[DFT-r2SCAN] ordered Hf0.5Zr0.5O2 (Pc, No. 7), (001) in-plane biaxial strain of -1.6%: volume per atom = 11.0 Å³ per atom